gadolinium-doped HfO2 in the polar Pca2_1 phase, Gd on 6.25% of cation sites with compensating V_O on 1.56% of O sites, ε_biax = +2%, (001) film, one Hf30Gd2O63 SQS, monodomain, axes: 1 long, 3 along P (P = 0 in fluorite); DFT (r2SCAN) (remark: not checked against measurements); stiffness tensor element c44: 83 GPa; stiffness tensor element c55: 51 GPa; stiffness tensor element c66: 94 GPa
monoclinic HfO2 (space group P21/c), Ca on Hf's site, net spin 1 μB at charge -1 and 0 μB at charge -2; DD-r2SCAN + one-dimensional multiphonon theory with HSE06 coupling (remark: one charge is never the lowest (negative U); the host also self-traps holes; from an extrapolated curve; near or past the s-wave limit, so it only shows fast capture; such values missed their lab check badly, and real capture can be far faster); direct nonradiative multiphonon hole capture cross section at T = 300 K, initial charge state -2: 3.1e-12 cm²
WSi2 (tungsten silicide) (space group I4/mmm, tetragonal), unsupported 0.39-nm-thick nanosheet with (001) faces, made, 3-atomic-layer slab, Si-terminated on both sides, unrelaxed spacing of 1.29 Å to the subsurface W layer; RPBE on rescaled r2SCAN geometries (remark: not checked against measurements); excess energy with respect to bulk at 0 K: 0.980 eV/atom; surface excess energy based on nominal area at 0 K: 2.24 J/m^2
gas-phase reaction SiH3(OSiH3) → SiH3 + OSiH3; ωB97M(2)//PBE0-D3(BJ) (remark: not checked against measurements); bond dissociation enthalpy at 298 K: 536.4 kJ mol⁻¹